First-principles data

According to r²SCAN+D3(BJ), C8H12O4 in P-1 (at 8 GPa) has a hole mass (harmonic mean over directions) of 1.905 m_e.

According to PBEsol, zirconium tungsten oxide (Zr$_{7}$W$_{6}$O$_{30}$) in P3 has a density of states within about 0.4 eV of the Fermi level of 0.199 states/eV per atom, a shear modulus (Hill average) of 60.43 GPa, a Young's modulus (Hill average) of 151.9 GPa, an elastic constant C11 of 180.5 GPa, an elastic constant C12 of 87.66 GPa and an elastic constant C13 of 56.83 GPa.

According to HSE06, strontium yttrium hydride (SrY$_{2}$H$_{8}$) in P4/mmm has a volume of 14.8 Å³/atom.

According to r²SCAN+D3(BJ), C1 S14 in R$\bar{3}$m has a lowest optical phonon at the zone centre (negative if imaginary) of 33.76 cm⁻¹.

At the r2SCAN level, calcium tin oxide (Ca$_{2}$SnO$_{4}$) in Pbam (biaxial ε$_{∥}$ = -1.5%, (010) plane) shows an energy relative to the unstrained cell of 4.715 meV/atom and a mean in-plane stress, positive in tension of -3.654 GPa.

At the HSE03 level, cobalt gallium germanide (Co$_{3}$GaGe$_{2}$) in P6/mmm shows a net moment of 0.21 μB/atom.

According to PBEsol, Nb4Mo2Si3Ge in Cm has a density of states within about 0.4 eV of the Fermi level of 0.634 states/eV per atom and an energy relative to the Amm2 order of 1.191 meV/atom.

At the rVV10 level, palladium selenide (PdSe) in R$\bar{3}$m (fixed PtSe cell) shows an elastic constant C13 of 38.46 GPa, an elastic constant C33 of 60.38 GPa, an elastic constant C44 of 13.19 GPa and a Poisson's ratio (Hill average) of 0.374.

At the r2SCAN level, iron gallium silicide (Fe$_{4}$Ga$_{5}$Si$_{3}$) in C2 (remark: doubtful: it includes the strain energy of another functional's geometry) shows an energy of formation of 0.11 eV/atom.

According to MACE-MPA-0 (machine-learned potential), Ti3VAl2N2 in P-3m1 (P-3m1 order with 17% unlike pairs) has a transverse speed of sound in a polycrystal of 5.003 km/s and an elastic Debye temperature of 705.2 K.

According to r2SCAN, ordered Mg$_{0.5}$Zn$_{0.5}$Se in Pmc2$_{1}$ has an energy of formation of -1.15 eV/atom.

At the WC level, IrRu7 in Fm-3m shows a density of states within about 0.2 eV of the Fermi level of 1.011 states/eV per atom.

According to QSGW, Cd1 Hf1 O7 Si2 in C2 has a computed band gap of 7.17 eV.

According to N12, Cu2PbS3 in Cc has a computed band gap of 0.00 eV.

At the WC level, rubidium magnesium copper telluride (RbMgCuTe$_{2}$) in I$\bar{4}$m2 (remark: doubtful) shows a hole mass (harmonic mean over directions) of 0.476 m_e.

According to PET-MAD-S 1.6 (machine-learned potential), the Sc-Ag-Zn compound ScAg$_{2}$Zn in Fm$\bar{3}$m has a volume of 17.4 Å³/atom.

According to GW (G0W0@r²SCAN), In2Al2BP5 in Cm has a computed smallest direct gap of 1.577 eV.

According to MACE-MPA-0 (machine-learned potential), the Mo-Ru compound Mo$_{2}$Ru$_{3}$ in P3m1 has a volume of 14.6 Å³/atom.

According to PBEsol, RhCo3Al4 in P4/mmm has an energy of formation of -0.73 eV/atom.

According to PBEsol, Ni2PdAuSn2 in P4/nmm has a density of states within about 0.4 eV of the Fermi level of 0.580 states/eV per atom.

According to PBEsol, CrPt9Au2 in P4/mmm has a density of 20.20 g/cm³, a mean distance to the nearest neighbour of 2.733 Å, a lattice constant a of 3.915 Å, a lattice constant c of 11.81 Å and a mean distance from the Au site to its 12 nearest neighbours of 2.800 Å.

At the HSE06 level, FeGaAl in I4mm shows a computed smallest direct gap of 1.502 eV.

At the rev-vdW-DF2 level, tetragonal BiFeO$_{3}$ (uniaxial strain ε = -1.5% along [100]) shows a largest spin moment on one atom of 3.653 μB, an energy relative to the unstrained cell of 1.368 meV/atom and a uniaxial stress, positive in tension of -2.117 GPa. In experiments on unstrained BiFeO3 (R3c), the ordered moment is 3.8 μB (for Fe, approximate).

According to PET-OMat-S (machine-learned potential), Heusler Co$_{2}$FeGe has a bulk modulus of 168 GPa.